Calculations on the band of the O-H stretch of weakly hydrogen-bonded OH bonded to Si (5 modes per cell) on α-quartz SiO2(10-10) with 7.6 vicinal silanols per nm² (cell area 1.3 nm²) with r²SCAN+rVV10 (remark: such values missed their lab check in r2SCAN+rVV10) yield an intensity-weighted ⟨ν̃_harm⟩ of 3628 cm^-1 and a harmonic vibrational frequency upon H-to-D isotopic substitution of 2644 cm^-1.

With rev-vdW-DF2, we obtain for the band of the bend of OH bonded to two Hf (the 2nd highest in wavenumber of 4 such; one mode per cell) at the reacting site after the step O-H* + WF6 → O-WF5* + HF on hydroxylated m-HfO2(-111) (2.3 terminal OH and 2.3 μ-OH per nm²) (cell area 1.3 nm²) (remark: such values missed their lab check in r2SCAN+rVV10; the product may have lower forms) a harmonic normal-mode frequency of 889 cm^-1.

Calculations on the band of the umbrella of CH3 bonded to C (one mode per cell) at the reacting site after the step N-H* + Si(nPr)Cl3 → N-Si(nPr)Cl2* + HCl on β-Si3N4(0001) with surface densities of 6.0 nm⁻² for NH2 and 6.0 nm⁻² for NH (cell area 1.5 nm²) with DFT-PBEsol (remark: such values missed their lab check in r2SCAN+rVV10; the product may have lower forms) yield a harmonic normal-mode frequency of 1334 cm^-1.

Calculations on the band of the bend of SiH bonded to three Si (4 modes per cell) at the reacting site before the step PH3(g) → PH2* + H* (at two bonded surface atoms (bare Si and bare Si)) on otherwise H-terminated Si(110) (cell area 1.3 nm²) with DFT-PBEsol yield an intensity-weighted ⟨ν̃_harm⟩ of 590 cm^-1.